With optB88-vdW//rev-vdW-DF2, we obtain for the reaction MoH2Cp2* → MoH2(cyclo[CCHCHCHCH])(Cp)* + H* on Mo(321) precovered with 10.8 O per nm² (lateral cell area: 1.67 nm²) (remark: the same calculation in rev-vdW-DF2 missed its lab check on clean surfaces' barriers; the barrier may be too low, as DFT didn't follow the whole path; the path may rise further; only an estimate, as no saddle converged) an energy of the transition state relative to the gas-phase reactant of -1.07 eV.
With r2SCAN+rVV10//rev-vdW-DF2, we obtain for the reaction Ru(dmbd)(CO)3* → Ru(CH3C(CH)C(CH2)CH3)(CO)3* + H* on Ru(10-15) precovered with 1.2 dmbd per nm² (1.69 nm² cell, dmbd: 2,3-dimethylbutadiene) (remark: the same calculation in rev-vdW-DF2 missed its lab check on clean surfaces' barriers) an energy of the transition state relative to the gas-phase reactant of -4.33 eV.
With rev-vdW-DF2, we obtain for the reaction H2O* → OH* + H* on Rh(111) precovered with 2.5 Me-amd per nm² (1.57 nm² cell, Me-amd: N,N'-dimethylacetamidinate) (remark: this method missed its lab check on clean surfaces' barriers; any barrier to entering the layer is left out) an energy of the transition state relative to the gas-phase reactant of 0.28 eV.